Computed values

compound  space group  case  functional  remark  result
InBr  Cmcm, No. 63  -  AM05  -  lowest optical phonon at the zone centre (negative if imaginary) 18.38 cm⁻¹
Pb3Hg2S4Te  Imm2, No. 44  -  revPBE0  -  calculated smallest direct gap 2.166 eV
CoPt5  Amm2, No. 38  -  r2SCAN  -  density of states within about 0.2 eV of the Fermi level 0.965 states/eV per atom; spin polarisation near the Fermi level -16.97 %; largest spin moment on one atom 2.336 μB
C38H40Cl6N6O2S2  P-1, No. 2  under 2 GPa pressure  AM05  -  calculated band gap 0.59 eV
ZrCo2As2  P-3m1, No. 164  at the lattice parameters of ZrCo2P2  r2SCAN  doubtful: the average over energy may be far from the value at the Fermi level itself, and can even change the other way  density of states within about 0.2 eV of the Fermi level 0.782 states/eV per atom
Bi6In2N  Fm-3m, No. 225  -  MACE-MPA-0 (machine-learned potential)  -  formation energy 0.32 eV per atom
full-Heusler VCo2Sn  -  -  WC  -  density of states within about 0.2 eV of the Fermi level 1.108 states/eV per atom; mean Fermi velocity 1.534 10⁵ m/s; spin polarisation near the Fermi level 56.86 %; largest spin moment on one atom 1.023 μB
CaTl2Bi2  P6_3/mmc, No. 194  -  PBEsol  -  density of states within about 0.2 eV of the Fermi level 0.281 states/eV per atom; shear modulus (Hill average) 9.63 GPa; Young's modulus (Hill average) 26.07 GPa; elastic constant C11 43.68 GPa; elastic constant C12 22.69 GPa; elastic constant C13 23.47 GPa
Sr2FePbO6  I4/m  -  r2SCAN  not the ground state  density of states within about 0.2 eV of the Fermi level 0.027 states/eV per atom; spin polarisation near the Fermi level 22.00 %; largest spin moment on one atom 3.321 μB
HfZrTi2O8  P-42m, No. 111  -  PBEsol  -  volume 10.3 Å³ per atom
Sn2Ge2SeTe3  Pm, No. 6  -  LDA  doubtful: it includes the strain energy of another functional's geometry  formation energy -0.15 eV per atom
CuH2OCl  Pmma, No. 51  -  HSE06  doubtful: it relaxed to a cell whose proportions differ from the given one's by over 8%  formation energy -0.79 eV per atom
KAg3CdC6N6  P312  +1.5% biaxial strain in the (0001) plane, other dimensions held  mBJ  -  mean electron effective mass 0.84 electron masses
CdSnO2  Pmm2, No. 25  under 8 GPa pressure  r2SCAN  -  calculated smallest direct gap 0.917 eV
A15 Mo3Si  Pm-3n  -  r2SCAN  -  reflectance at 589 nm 58.55 %; refractive index at 589 nm 4.435; refractive index at 193 nm 1.824; extinction coefficient at 193 nm 2.675
Tl2Li2SeTe  P4mm, No. 99  -  r2SCAN  -  formation energy -0.83 eV per atom